Hf3AlC (Cmcm) / r2SCAN, intrinsic part, bands filled at 300 K / spin Hall conductivity in r2SCAN with the spin along its own flow: 24 ħ/e S/cm / spin Hall conductivity in r2SCAN: -133 ħ/e S/cm
NbO (niobium monoxide) (Pm$\bar{3}$m, cubic) / r2SCAN, intrinsic part, bands filled at 300 K / spin Hall conductivity in r2SCAN with the spin along its own flow: 0 ħ/e S/cm / spin Hall conductivity in r2SCAN: -40 ħ/e S/cm
Y3NiZn3Ge2 (P-62m) / r2SCAN, intrinsic part, bands filled at 300 K / spin Hall conductivity in r2SCAN with the spin along its own flow: 135 ħ/e S/cm / spin Hall conductivity in r2SCAN: 16 ħ/e S/cm
Pt13Ag3 (P-6m2) / r2SCAN, intrinsic part, bands filled at 300 K / spin Hall conductivity in r2SCAN with the spin along its own flow: 168 ħ/e S/cm / spin Hall conductivity in r2SCAN: 1875 ħ/e S/cm
GaLuPd (Pnma, orthorhombic) / r2SCAN, intrinsic part, bands filled at 300 K (remark: two meshes differ by 25) / spin Hall conductivity in r2SCAN with the spin along its own flow: 31 ħ/e S/cm